Computed values

[DFT (r2SCAN)] amorphous InGaZnO4 (cooled at 3 K/ps), O atom (bonded to 3 Ga and 1 Zn; 2.46 Å from the defect) at an O vacancy holding one H (charge -1; as H on metal; the missing O was bonded to 1 Ga and 3 Zn; nearest metals Zn at 2.0 Å, Ga at 2.0 Å, In at 2.1 Å, Zn at 2.8 Å and Ga at 2.9 Å) (remark: not checked against measurements; a learned potential made the glass; metals trap two of the electrons, and in HSE06 such forms are almost never as stable as charge +1; without the cell's charged background, about 0.2 eV higher per unit of positive charge; with the core hole its sign may differ): O 1s binding energy shift in the initial-state approximation, relative to the O mean in the pristine film = 0.06 eV, O 1s binding energy shift in the initial-state approximation, relative to the same atom without the defect = -0.50 eV